DFT results

the reaction CH3CH2OH* → CH2CH2OH* + H* on Mo(110) precovered with 1.8 CH2CHCHCH2 per nm² (1.12 nm² cell) was studied in harmonic transition-state theory on rev-vdW-DF2 (remark: this method missed its lab check on clean surfaces' barriers; the layer has a lower arrangement that the search missed; any barrier to entering the layer is left out), where its log10(s<sub>r</sub>) at 300 °C, with s<sub>r</sub> the reactive sticking coefficient without blocking by the layer equals -3.2.

Within harmonic transition-state theory on rev-vdW-DF2, the reaction Co(CO)<sub>3</sub>(NO)* → Co(CO)<sub>2</sub>(NO)* + CO* on the Co/Si termination of CoSi(100) precovered by CH<sub>3</sub> at 5.1 per nm² (periodic surface cell of 1.17 square nanometres) (remark: this method missed its lab check on clean surfaces' barriers; the barrier may be too high, as the path starts above the reactants' lowest state; the layer rearranges into a higher form than its reference, and a lower one may exist; any barrier to entering the layer is left out; may be too fast, as any rise to the separated fragments isn't counted) is found to have a log10(s<sub>r</sub>) at 300 °C, with s<sub>r</sub> the reactive sticking coefficient without blocking by the layer of 0.0.

Within harmonic transition-state theory on r²SCAN+rVV10//rev-vdW-DF2, the reaction Ru(CH2CHCH2)2(cod)* → Ru(cyclo[CCH2CH2CHCHCH2CH2CH])(CH2CHCH2)2* + H* on Ru(0001) precovered with 1.9 CH2CHCH2 per nm² (1.59 nm² cell, cod: 1,5-cyclooctadiene) (remark: the same calculation in rev-vdW-DF2 missed its lab check on clean surfaces' barriers; the barrier may be too high, as the path starts above the reactants' lowest state; any barrier to entering the layer is left out; may be too fast, as any rise to the separated fragments isn't counted) is found to have a log10(s<sub>r</sub>) at 300 °C, with s<sub>r</sub> the reactive sticking coefficient without blocking by the layer of -0.2.

the reaction (CH3)2NNH2* → CH3N(CH2)NH2* + H* on Rh(111) precovered with 9.9 F per nm² (1.01 nm² cell) was studied in harmonic transition-state theory on optB88-vdW//rev-vdW-DF2 (remark: the same calculation in rev-vdW-DF2 missed its lab check on clean surfaces' barriers; any barrier to entering the layer is left out; may be too fast, as any rise to the separated fragments isn't counted), where its log10(s<sub>r</sub>) at 300 °C, with s<sub>r</sub> the reactive sticking coefficient without blocking by the layer equals 0.0.

the reaction IrCp(CO)2* → Ir(cyclo[CCHCHCHCH])(CO)2* + H* on Ir(111) precovered with 5.6 CO per nm² (periodic surface cell of 1.61 square nanometres) was studied in harmonic transition-state theory on optB88-vdW//rev-vdW-DF2 (remark: the same calculation in rev-vdW-DF2 missed its lab check on clean surfaces' barriers; may be too fast, as any rise to the separated fragments isn't counted), where its log10(s<sub>r</sub>) at 300 °C, with s<sub>r</sub> the reactive sticking coefficient without blocking by the layer equals 0.0.

the reaction Ni(Me-amd)2* → Ni(Me-amd)* + Me-amd* on Ni/Si-terminated NiSi(111) precovered with 7.8 Ni per nm² (1.54 nm² cell, Me-amd: N,N'-dimethylacetamidinate) was studied in harmonic transition-state theory on r²SCAN+rVV10//rev-vdW-DF2 (remark: the same calculation in rev-vdW-DF2 missed its lab check on clean surfaces' barriers; the saddle has no imaginary mode on a rigid slab; may be too fast, as any rise to the separated fragments isn't counted), where its log10 of the reactive sticking coefficient at 300 °C equals 0.0.

the reaction SiH4* → SiH3* + H* on Si-terminated NbSi2(10-12) precovered with 16.3 F per nm² (1.53 nm² cell) was studied in harmonic transition-state theory on rev-vdW-DF2 (remark: this method missed its lab check on clean surfaces' barriers; the layer has a lower arrangement that the search missed; the surface itself rearranges; the layer rearranges into a higher form than its reference, and a lower one may exist; may include a further rebuilding of the surface), where its log10(s<sub>r</sub>) at 300 °C, with s<sub>r</sub> the reactive sticking coefficient without blocking by the layer equals -14.8.

Within harmonic transition-state theory on r²SCAN+rVV10//rev-vdW-DF2, the reaction Ru(tmm)(CO)3* → Ru(CH2C(CH)CH2)(CO)3* + H* on Al/Ru-terminated RuAl(110) (tmm: trimethylenemethane) (remark: the same calculation in rev-vdW-DF2 missed its lab check on barriers; the slab's lower magnetic state isn't used) is found to have a log10 of the reactive sticking coefficient at 300 °C of 0.0.